First-principles data

| compound | system | method | remark | LTC at 300 K with the defect modelled solely by changes in interatomic force constants [W m-1 K-1] |
|---|---|---|---|---|
| 3C-SiC | C-site Ni, charge state +2, off-site Ni (interstitial–vacancy-like), free-carrier scattering neglected, defect concentration 1×10²⁰ cm⁻³ | HSE06 (partly with r²SCAN force constants) + T-matrix and Boltzmann transport | the same calculation in r2SCAN missed its lab check on dopants that give free carriers; the defect's scattering is probably a little low; may not be converged in the phonon mesh; from a small supercell, whose images affect the defect strongly | 211 |